First-principles data

r2SCAN+rVV10 predicts that the reaction Hf-N + H2 → Hf-H + H-N of one molecule with one Hf-N bond in glassy Hf2Si2O5N2 (at one 2.22 Å bond picked as typical, with the attacked Hf bonded to 3 O and 4 N, and the leaving N to 4 Hf at angles of 94°, 112° and 113° to the bond, with the molecule beside it, before it reacts) (remark: a learned potential made the glass) has a distance from the attacked Hf to the leaving N of 2.22 Å, a distance from the attacked Hf to the molecule's attacking H of 6.17 Å, a distance from the molecule's attacking H to the transferred H of 0.76 Å and a distance from the leaving N to the transferred H of 6.93 Å.